Computed values

With r²SCAN+rVV10, we obtain for monoclinic BaTeF (space group No. 12) a shear modulus of 20.4 GPa, a Young's modulus of 52.3 GPa, a Poisson ratio of 0.28, a density of 5.70 g/cm³, a hydrostatic bulk modulus of 38.1 GPa and a universal anisotropy index of 0.99.
Calculations on monoclinic Pt₂TiS₆ (space group No. 12) with r²SCAN+rVV10 yield a shear modulus of 22.2 GPa, a Young's modulus of 56.4 GPa, a Poisson ratio of 0.27, a density of 5.88 g/cm³, a hydrostatic bulk modulus of 32.0 GPa and a universal anisotropy index of 5.4.
Calculations on monoclinic AgPdO₂ (space group No. 10) with r²SCAN yield a shear modulus of 35.2 GPa, a Young's modulus of 97.1 GPa, a Poisson ratio of 0.38, a density of 7.75 g/cm³, a hydrostatic bulk modulus of 131 GPa and a universal anisotropy index of 2.6.
Calculations on orthorhombic Ca₂Rh₄PtB₄ (space group No. 69) with r²SCAN yield a shear modulus of 91.8 GPa, a Young's modulus of 235 GPa, a Poisson ratio of 0.28, a density of 8.02 g/cm³, a hydrostatic bulk modulus of 175 GPa and a universal anisotropy index of 0.26.
Calculations on ScIr3Si7 (space group R-3c) with r²SCAN yield a shear modulus of 128 GPa, a Young's modulus of 315 GPa, a Poisson ratio of 0.23, a density of 8.36 g/cm³, a hydrostatic bulk modulus of 195 GPa and a universal anisotropy index of 0.03. In the lab, it shows a density of 8.403 g/cm³ (from lattice constants, X-ray diffraction).
With r²SCAN, we obtain for hexagonal Sr₂Pt₃In₄ (space group No. 189) a shear modulus of 24.4 GPa, a Young's modulus of 66.4 GPa, a Poisson ratio of 0.36, a density of 9.49 g/cm³, a hydrostatic bulk modulus of 78.9 GPa and a universal anisotropy index of 0.08.
With r²SCAN, we obtain for hexagonal HfTi₅Al₃ (space group No. 193) a shear modulus of 72.7 GPa, a Young's modulus of 180 GPa, a Poisson ratio of 0.23, a density of 5.38 g/cm³, a hydrostatic bulk modulus of 112 GPa and a universal anisotropy index of 0.16.
With r²SCAN+rVV10, we obtain for monoclinic AuV₂Te₆ (space group No. 12) a shear modulus of 22.7 GPa, a Young's modulus of 57.3 GPa, a Poisson ratio of 0.26, a density of 7.42 g/cm³, a hydrostatic bulk modulus of 39.9 GPa and a universal anisotropy index of 0.79.
With r²SCAN, we obtain for tetragonal Ca₂ZnIn₅ (space group No. 139) a shear modulus of 29.4 GPa, a Young's modulus of 72.3 GPa, a Poisson ratio of 0.23, a density of 6.09 g/cm³, a hydrostatic bulk modulus of 44.3 GPa and a universal anisotropy index of 0.09.
With r²SCAN, we obtain for triclinic Pd₃InP (space group No. 1) a shear modulus of 25.1 GPa, a Young's modulus of 70.0 GPa, a Poisson ratio of 0.39, a density of 9.19 g/cm³, a hydrostatic bulk modulus of 99.6 GPa and a universal anisotropy index of 2.5.
Calculations on hexagonal Ti₆Sn₂Sb (space group No. 189) with r²SCAN yield a shear modulus of 43.7 GPa, a Young's modulus of 117 GPa, a Poisson ratio of 0.34, a density of 6.28 g/cm³, a hydrostatic bulk modulus of 117 GPa and a universal anisotropy index of 0.39.
Calculations on monoclinic CsCrP₂S₇ (space group No. 5) with r²SCAN yield a shear modulus of 9.9 GPa, a Young's modulus of 25.0 GPa, a Poisson ratio of 0.26, a density of 2.72 g/cm³, a hydrostatic bulk modulus of 13.2 GPa and a universal anisotropy index of 7.5.
With r²SCAN+rVV10, we obtain for tetragonal Ba₆Zn₆ZrS₁₄ (space group No. 140) a shear modulus of 29.6 GPa, a Young's modulus of 75.3 GPa, a Poisson ratio of 0.27, a density of 4.47 g/cm³, a hydrostatic bulk modulus of 53.3 GPa and a universal anisotropy index of 0.17.
Calculations on tetragonal VAuGa (space group No. 129) with r²SCAN yield a shear modulus of 36.8 GPa, a Young's modulus of 99.8 GPa, a Poisson ratio of 0.36, a density of 11.4 g/cm³, a hydrostatic bulk modulus of 113 GPa and a universal anisotropy index of 0.76.
Calculations on orthorhombic V₆Mo₅Pt (space group No. 71) with r²SCAN yield a shear modulus of 101 GPa, a Young's modulus of 267 GPa, a Poisson ratio of 0.32, a density of 9.53 g/cm³, a hydrostatic bulk modulus of 243 GPa and a universal anisotropy index of 0.46.
Calculations on Ba2Mg3In5 (space group P-4m2) with r²SCAN yield a shear modulus of 25.8 GPa, a Young's modulus of 63.2 GPa, a Poisson ratio of 0.22, a density of 5.15 g/cm³, a hydrostatic bulk modulus of 37.9 GPa and a universal anisotropy index of 0.19.